Computed values

Task: estimate the HSE06 result for N_Ga in wurtzite gallium nitride [P63mc] (net spin 1 μB at charge +1 and 0 μB at charge 0) (remark: such energies were too low in their lab check).
Answer: vertical PL energy, conduction band electron captured by the defect at q = +1 0.76 eV, vertical photoionization energy for electron emission from charge state 0 2.03 eV, vertical transition energy for radiative hole capture, initial charge state 0 1.18 eV and vertical hole photoionization energy of the defect in charge state +1 2.46 eV

Task: estimate the HISS result for C_i in monoclinic hafnia (net spin 0 μB at charge +4 and 1 μB at charge +3, in a metastable form at charge +4) (remark: one charge is never the lowest (negative U); such values missed their lab check).
Answer: vertical PL energy, conduction band electron captured by the defect at q = +4 1.38 eV and vertical photoionization energy for electron emission from charge state +3 5.99 eV

Task: estimate the DD-r2SCAN result for N_i in β-silicon nitride [P63/m] (net spin 1 μB at charge 0 and 0 μB at charge -1, in a metastable form at charge -1) (remark: such values missed their lab check).
Answer: vertical PL energy, conduction band electron captured by the defect at q = 0 2.48 eV, vertical photoionization energy for electron emission from charge state -1 4.54 eV, vertical transition energy for radiative hole capture, initial charge state -1 2.41 eV and vertical hole photoionization energy of the defect in charge state 0 4.47 eV

Q: What does HSE06 give for interstitial Re in diamond cubic Si [Fd-3m] (net spin 0 μB at charge +1 and 1 μB at charge 0) (remark: such energies were too low in their lab check)?
A: The vertical PL energy, conduction band electron captured by the defect at q = +1 is 0.34 eV, the vertical photoionization energy for electron emission from charge state 0 is 0.39 eV, the vertical transition energy for radiative hole capture, initial charge state 0 is 0.75 eV and the vertical hole photoionization energy of the defect in charge state +1 is 0.80 eV.

Task: estimate the HSE06 result for Ru_Zr in monoclinic zirconium dioxide (net spin 0 μB at charge -2 and 1 μB at charge -3) (remark: a lower electronic state was found; one charge is never the lowest (negative U); the host also self-traps holes; such energies were too low in their lab check).
Answer: vertical transition energy for radiative hole capture, initial charge state -3 2.60 eV

Task: estimate the DD-r2SCAN result for a vacancy of Si in 3C-SiC [F-43m] (net spin 0 μB at charge 0 and 1 μB at charge -1, in a metastable form at charge -1) (remark: the spin is unsure; may be a broken-symmetry spin state; such values missed their lab check).
Answer: vertical PL energy, conduction band electron captured by the defect at q = 0 0.53 eV, vertical photoionization energy for electron emission from charge state -1 1.06 eV, vertical transition energy for radiative hole capture, initial charge state -1 1.55 eV and vertical hole photoionization energy of the defect in charge state 0 2.07 eV

Task: estimate the HSE06 result for Hg_Al in wurtzite aluminum nitride [P63mc] (net spin 2 μB at charge +1 and 1 μB at charge 0) (remark: such energies were too low in their lab check).
Answer: vertical PL energy, conduction band electron captured by the defect at q = +1 4.46 eV, vertical photoionization energy for electron emission from charge state 0 5.51 eV, vertical transition energy for radiative hole capture, initial charge state 0 0.08 eV and vertical hole photoionization energy of the defect in charge state +1 1.13 eV